First-principles data

Formula; Space group; Method; Result
Sr3NiPtO6; R-3c, no. 167; r2SCAN+U shifted to the HSE06 gap; "real part of the refractive index at 589 nm with the electric field perpendicular to c 2.07; index of refraction along c at a wavelength of 589 nm 2.18"
RbCuPuTeSe2; P2_1/m, no. 11; r2SCAN+rVV10; formation energy from the elements -1.23 eV per atom
Rh6Ir2Pt; C2/m; DFT-r2SCAN; "avg. Bader vol. (Rh) 13.4 Å³; avg. Bader vol. (Ir) 14.9 Å³; avg. Bader vol. (Pt) 15.8 Å³"
BaYIO6; P312; r2SCAN + spin-orbit coupling; "spin splitting of the valence band 0.00 meV; conduction-band spin splitting 0.00 meV"
Ba5(BO3)3Cl; C222_1, no. 20; DFT-r2SCAN; energy spacing of the two uppermost valence bands 0.00 eV
ordered Sr2CuW0.4Mo0.6O6; P-1, no. 2; DFT-r2SCAN; cell volume per atom 12.4 Å3/atom
K2CaCu2Cl6; C2/m, no. 12; DFT-HSE06; calculated band gap 4.16 eV
In3Te; P4/mmm, no. 123; r2SCAN+rVV10; "energy width ΔE of the hyperbolic window 0.15 eV; interband ε_2 averaged over 800–2500 nm 50"
Tl2PdI2Br2; Pmm2, no. 25; DFT-HSE06; "calculated direct band gap 1.70 eV; calculated band gap including spin-orbit coupling 1.21 eV; calculated direct band gap with SOC 1.51 eV"
spinel Lu2MnS4; -; DFT-HSE06; calculated band gap 2.65 eV
YbAuZn; Pnma, no. 62; DFT-r2SCAN; "average partial charge on ytterbium by Bader partitioning 1.42 e; average partial charge on gold by Bader partitioning -1.43 e; average partial charge on zinc by Bader partitioning 0.00 e"
Fe2Te4O11; P21/c; r2SCAN+U; "electron effective mass m_n* (density of states) 21 m_0; N_C (300 K) 2.4e+21 per cm³; gap to the next-higher conduction band in the same spin channel 0.00 eV; effective hole mass 3.1 m_0; valence-band density-of-states effective mass 7.0 m_0; hole effective density of states (Nv) at 300 K 4.7e+20 per cm³"
Sc3Zr2; C2/c, no. 15; DFT-r2SCAN; "stiffness coefficient c11 125 GPa; stiffness coefficient c12 41.4 GPa; stiffness coefficient c13 43.8 GPa; stiffness coefficient c22 126 GPa; stiffness coefficient c23 44.5 GPa; stiffness coefficient c33 126 GPa"
Bi3O3(PO4); C2/m, no. 12; DFT-r2SCAN; "minimum P–O interatomic distance 1.53 Å; minimum Bi–O interatomic distance 2.21 Å"
NaCuAlF6; C2/c, no. 15; r2SCAN+U; "avg. Bader vol. (Na) 8.3 Å³; avg. Bader vol. (Cu) 9.0 Å³; avg. Bader vol. (Al) 3.0 Å³; avg. Bader vol. (F) 14.5 Å³"
TiRhAu2; P4/nmm, no. 129; DFT-r2SCAN; "unscreened plasma energy of the conduction electrons 4.16 eV; smallest principal Drude plasma energy ħω_p 4.04 eV; first (lowest) plasmon energy 10.71 eV; solar absorptance at zero transmittance 42 %; luminous transmittance of a 10 nm thick film 15 %; energy width ΔE of the hyperbolic window 0.00 eV"
Ba3MgIrO6; R-3c, no. 167; DFT-HSE06; calculated band gap 1.46 eV
Ca3AgIn12; P4/mmm, no. 123; DFT-r2SCAN; "G 18.1 GPa; elastic modulus 47.7 GPa; Poisson ratio (ν) 0.32; density ρ 6.63 g/cm^3; incompressibility K 43.3 GPa; universal anisotropy index A^U 0.06"
Sr2Pd9Al16; Immm, no. 71; DFT-r2SCAN; "small-sphere absorption in water over the 400–700 nm range 21 μm²/μm³; small-sphere absorption in water over the 700–1350 nm range 4.2 μm²/μm³"
Ba2Pd2In; C2/c, no. 15; DFT-r2SCAN; "Ba 5d projected DOS at the Fermi level (states/eV per Ba atom) 0.31; Pd 4d projected DOS at the Fermi level (states/eV per Pd atom) 0.13; In 5s projected DOS at the Fermi level (states/eV per In atom) 0.028; In 5p projected DOS at the Fermi level (states/eV per In atom) 0.46"
GaZr3N2; P6_3/mmc, no. 194; DFT-r2SCAN; "stiffness coefficient c11 336 GPa; stiffness coefficient c12 98.8 GPa; stiffness coefficient c13 117 GPa; stiffness coefficient c33 292 GPa; stiffness coefficient c44 121 GPa"
NbAuAl; P-6m2, no. 187; DFT-r2SCAN; "L* value 78; CIELAB a* -3; CIELAB yellow-blue coordinate b* 4; metric chroma C*_ab 4"
WMoTe3Se; P-6m2; DFT-HSE06; "calculated direct band gap 0.65 eV; calculated band gap including spin-orbit coupling 0.33 eV; calculated direct band gap with SOC 0.33 eV"
ordered Sr0.5Ca0.5CeAs2; P2/m, no. 10; r2SCAN+rVV10; "electron effective mass m_n* (density of states) 21 m_0; N_C (300 K) 2.5e+21 per cm³; energy offset of the second conduction band from the first 0.03 eV; effective hole mass 1.4 m_0; valence-band density-of-states effective mass 2.1 m_0; hole effective density of states (Nv) at 300 K 7.9e+19 per cm³"